Calculated properties

compound	space group	case	method	result
GeSi₇	No. 121	ε_biax = +2% in the (001) plane	revTPSS	volume 20.7 Å³/atom
Fr2BaSrF6	Fm-3m	+1% biaxial strain in the (111) plane	r2SCAN+D3(BJ)	energy relative to the unstrained cell 0.683 meV/atom; mean in-plane stress, positive in tension 0.472 GPa
MgSnSe₂	No. 166	-	GW (G0W0 from r2SCAN)	calculated smallest direct gap 1.053 eV
Ge₃Si₄C₇	No. 160	-	r2SCAN+rVV10+SOC	volume 11.0 Å³/atom